| compound | space group | functional | bulk resistivity times mean free path along the axis where the product is largest [×10⁻¹⁶ Ω m²] |
|---|---|---|---|
| Y6GeSb3Se2 | C2/m, no. 12 | r2SCAN+rVV10 | 40.0 |
| Mg3AgZn | Pmmn, no. 59 | r2SCAN | 13.9 |